Task: estimate the PET-OMat-S (machine-learned potential) result for the (001) facet of Ag8Zn2Ga [C2/m] (12.2 Å thick film).
Answer: surface energy 0.88 J/m²

Task: estimate the PBEsol result for the (100) surface of ScCuSSe [C2/m] (12.4 Å film).
Answer: surface energy 0.40 J/m²

Task: estimate the PBEsol result for the (100) facet of Pd3AuIn [Cmcm] (4.6 Å thick film).
Answer: surface energy 1.38 J/m²

Task: estimate the r2SCAN result for the (001) facet of Mg6Sn5Bi [Immm] (7.2 Å thick film).
Answer: surface energy 0.51 J/m²

Task: estimate the MACE-MPA-0 (machine-learned potential) result for the (100) facet of Pt2Ni5 [C2/m] (4.0 Å thick film).
Answer: surface energy 2.19 J/m²

Q: What does PET-OMAD-S (machine-learned potential) give for the (100) facet of AuCu8 [I4/mmm] (11.6 Å thick film)?
A: The surface energy is 1.84 J/m².

Q: What does HSE06 give for the (110) facet of ZrW4Mo5 [P4/mmm] (6.7 Å thick film) (remark: doubtful: it includes the strain energy of another functional's geometry)?
A: The surface energy is 3.30 J/m².

Task: estimate the MACE-MPA-0 (machine-learned potential) result for the (0001) surface of Mg4Zn3 [P63/m] (9.2 Å film).
Answer: surface energy 0.58 J/m²

Q: What does HSE06 give for the (10-11) facet of BaBi2O6 [P-31m] (14.8 Å thick film)?
A: The surface energy is 0.64 J/m².

Q: What does BEEF-vdW give for the (010) surface of K2W2O7 [P21/c] (6.9 Å film) (remark: doubtful: it includes the strain energy of another functional's geometry)?
A: The surface energy is 0.28 J/m².

Task: estimate the mBEEF result for the (100) facet of SrRuAgP [P4/nmm] (6.0 Å thick film) (remark: doubtful: it includes the strain energy of another functional's geometry).
Answer: surface energy 1.09 J/m²

Q: What does optPBE-vdW give for the (010) facet of CuZn3Ga [Cmcm] (23.0 Å thick film) (remark: doubtful: it includes the strain energy of another functional's geometry)?
A: The surface energy is 0.94 J/m².

Task: estimate the r2SCAN result for the (11-20) facet of BaPdAs [P-6m2] (8.6 Å thick film).
Answer: surface energy 0.85 J/m²

Task: estimate the r²SCAN+D3(BJ) result for the (100) facet of Pd4AgSn [C2/m] (4.2 Å thick film).
Answer: surface energy 1.91 J/m²

Task: estimate the PET-MAD-S 1.6 (machine-learned potential) result for the (100) facet of potassium cuprate(III) (KCuO2) [Cmcm] (8.9 Å thick film).
Answer: surface energy 0.29 J/m²

Q: What does SOGGA give for the (10-10) facet of Y3AsS2 [P-3m1] (13.6 Å thick film) (remark: doubtful: it includes the strain energy of another functional's geometry)?
A: The surface energy is 1.36 J/m².

Task: estimate the mBEEF result for the (110) surface of Hf3Pd5 [P4/mmm] (7.2 Å film) (remark: doubtful: it includes the strain energy of another functional's geometry).
Answer: surface energy 1.49 J/m²

Task: estimate the HSE06 result for the (001) surface of TaNbC2 [I41/amd] (8.9 Å film) (remark: doubtful: it includes the strain energy of another functional's geometry).
Answer: surface energy 1.66 J/m²

Task: estimate the HSEsol result for the (110) surface of Sn5Te6 [C2/m] (12.4 Å film) (remark: doubtful: it includes the strain energy of another functional's geometry).
Answer: surface energy 0.22 J/m²

Q: What does r2SCAN give for the (100) facet of RbCaSb [P4/nmm] (8.0 Å thick film)?
A: The surface energy is 0.48 J/m².

Q: What does r2SCAN give for the (110) surface of AuAg4 [I4/m] (13.6 Å film)?
A: The surface energy is 1.12 J/m².

Q: What does HISS give for the (100) facet of Si2CSn [Fmm2] (12.8 Å thick film) (remark: doubtful: it includes the strain energy of another functional's geometry)?
A: The surface energy is 1.14 J/m².

Q: What does PBEsol give for the (11-20) facet of CeGa2 [P6/mmm] (6.3 Å thick film)?
A: The surface energy is 1.43 J/m².

Task: estimate the EAM (force field) result for the (001) facet of Pt2AuAg8 [C2/m] (6.1 Å thick film).
Answer: surface energy 1.70 J/m²

Q: What does PBEsol give for the (100) facet of Ca2Zn3 [P4/mbm] (14.1 Å thick film)?
A: The surface energy is 0.70 J/m².

Task: estimate the r2SCAN result for the (11-20) facet of Sc3HfC2S2 [P3m1] (6.8 Å thick film).
Answer: surface energy 1.98 J/m²

Q: What does HSE06 give for the (100) facet of Pd2Ni [I4/mmm] (5.4 Å thick film) (remark: doubtful: it includes the strain energy of another functional's geometry)?
A: The surface energy is 1.54 J/m².

Q: What does SevenNet-0 (machine-learned potential) give for the (100) facet of Ti2Ag3 [P4/nmm] (5.0 Å thick film)?
A: The surface energy is 1.28 J/m².

Task: estimate the LDA result for the (10-10) facet of Mg3PdAl3Ge2 [P-62m] (11.7 Å thick film) (remark: doubtful: it includes the strain energy of another functional's geometry).
Answer: surface energy 1.02 J/m²

Q: What does PBEsol give for the (100) surface of Y3CuO [Cmcm] (5.3 Å film)?
A: The surface energy is 1.32 J/m².

Task: estimate the AM05 result for the (110) facet of RbNbS3 [Cmc2_1] (12.2 Å thick film) (remark: doubtful: it includes the strain energy of another functional's geometry).
Answer: surface energy 0.07 J/m²

Task: estimate the SevenNet-l3i5 (machine-learned potential) result for the (11-20) facet of Ir3Co4 [R-3m] (6.6 Å thick film).
Answer: surface energy 2.97 J/m²